Calculated properties

Crystal, Case, Method, Remark, Result
Ba₃V₂O₈ (011̄2) (R3̄m) covered by Rh (110) (Fm3̄m), -, r²SCAN+rVV10, this method failed a lab check: work of separation, interfacial work of separation 0.98 J/m^2
TbZn (110) (Pm3̄m)/InGaP₂ (100) (P4̄m2) [zincblende (110)] interface, -, r²SCAN+rVV10 with HSE06 band edges, this method failed a lab check: a barrier's change between two metals on one substrate; 4f levels left out, n-type Schottky barrier 0.65 eV; p-type Schottky barrier 1.13 eV
InTaO₄ (110) (P2/c) covered by InAs (110) (F4̄3m), -, r²SCAN+rVV10, -, interfacial work of separation 0.67 J/m^2; shortest nearest-neighbour distance across the interface 2.05 Å; dipole-induced potential shift at the interface -0.14 eV
MoGe₂ (001) (Pnma)/ScAuSn (110) (F4̄3m) interface, -, r²SCAN+rVV10 with HSE06 band edges, this method failed a lab check: a barrier's change between two metals on one substrate, n-type Schottky barrier 0.29 eV; p-type Schottky barrier -0.14 eV
Ta₃Sb on a CdS (0001) substrate, -, r2SCAN meta-GGA, -, interface energy per unit area 0.45 J/m^2
BeAl₂O₄ (100) (Pnma) covered by LaSe (100) (Fm3̄m), -, r²SCAN+rVV10, -, shortest nearest-neighbour distance across the interface 2.32 Å; dipole-induced potential shift at the interface -0.19 eV
SrCuAs (101̄0) (P6₃/mmc) covered by InAs (100) (F4̄3m), -, r²SCAN+rVV10, -, interfacial work of separation 0.79 J/m^2; shortest nearest-neighbour distance across the interface 2.33 Å; dipole-induced potential shift at the interface 0.49 eV
Sr₂ZnN₂ (001) (I4/mmm) covered by Tl₂BeF₄ (001) (Pnma), -, r²SCAN+rVV10, -, interfacial work of separation 0.70 J/m^2; shortest nearest-neighbour distance across the interface 2.40 Å; dipole-induced potential shift at the interface 0.78 eV
"a-HfO₂ with a largely disordered Ca₃Tc metal gate, with 2 O/nm² at the interface", -, r2SCAN meta-GGA, a learned potential made the glass, "Φ_m,vac (separated metal slab) 2.904 eV; unrelaxed work of adhesion 3.452 J/m^2"
Tm on a SiGe (001) substrate, -, r2SCAN meta-GGA, -, interface energy per unit area -2.78 J/m^2
PaAs₂ (001) (P4/nmm) covered by MnIr (112) (P4/mmm), -, r²SCAN+rVV10, -, interfacial work of separation 2.73 J/m^2; shortest nearest-neighbour distance across the interface 2.49 Å; Φ(film) − Φ(substrate) -0.31 eV
Rb₂TeCl₆ (100) (Fm3̄m) covered by LaBi (100) (Fm3̄m), -, r²SCAN+rVV10, this method failed a lab check: work of separation, interfacial work of separation 0.24 J/m^2
Ba on a CdS (0001̄) substrate, -, r²SCAN with HSE06 band edges, this method failed a lab check: a barrier's change between two contacts on one III–V crystal; this method failed a lab check: a barrier's change between two nitrides or other such compounds on Si or Ge, n-type Schottky barrier -0.24 eV; p-type Schottky barrier 2.41 eV
TiSi(001)/Si(111) interface with Sb substituted for Si, 0.49×10¹⁴ atoms/cm², r2SCAN meta-GGA, the contact is strongly strained; an idealized interface; this method failed its lab check, energy of segregation from the silicon interior to the interface -0.95 eV; E_seg (relative to bulk TiSi) -1.12 eV
Pt(001) on ZnTiO3(10−14) (ilmenite structure), -, r²SCAN+rVV10 with HSE06 band edges, -, n-type Schottky barrier 2.24 eV
CdO (100) (Fm3̄m) covered by SrN₂O₆ (100) (Pa3̄), -, r²SCAN+rVV10, -, interfacial work of separation 0.33 J/m^2; shortest nearest-neighbour distance across the interface 2.42 Å; dipole-induced potential shift at the interface 0.25 eV
BaNiF₆ (112̄0) (R3̄m) covered by C (0001) (P6₃/mmc), -, r²SCAN+rVV10, -, shortest nearest-neighbour distance across the interface 2.68 Å; dipole-induced potential shift at the interface -3.08 eV
HfS₂ monolayer on a Cu₃Au (111) electrode, -, r²SCAN+rVV10, -, rigid work of separation 0.890 J/m^2; equilibrium interlayer distance d_eq 2.307 Å; contact work function 4.797 eV; change in vacuum level upon adsorption of the 2D material 0.242 eV
"W5Si3 on Si(111), with segregated Te", -, r2SCAN meta-GGA, -, interface energy per unit area 1.52 J/m^2
BaHfN₂ (001) (P4/nmm) covered by VH₂ (110) (Fm3̄m), -, r²SCAN+rVV10, -, shortest nearest-neighbour distance across the interface 2.03 Å; dipole-induced potential shift at the interface 3.48 eV
La₀.₅Bi₀.₅InO₃/Ba₀.₅Sr₀.₅Sn₀.₂₅Ti₀.₇₅O₃ heterostructure on PrScO₃(001), -, a dielectric-dependent hybrid + spin-orbit coupling, this method failed a lab check: barrier for electrons, conduction band offset of the second layer with respect to the first layer -1.089 eV
ZrO₂ (001) (P4₂/nmc) covered by MgPdF₆ (011̄2) (R3̄), -, r²SCAN+rVV10, -, interfacial work of separation 0.96 J/m^2; shortest nearest-neighbour distance across the interface 2.03 Å; dipole-induced potential shift at the interface 0.44 eV
Nb (110) on a Si-ended La₂SiO₅ (010) substrate, -, r²SCAN+rVV10, -, interlayer distance at the interface 1.62 Å
PbS (100) (Fm3̄m) covered by Ta₅B₆ (111) (Cmmm), -, r²SCAN+rVV10, this method failed a lab check: work of separation, interfacial work of separation 1.73 J/m^2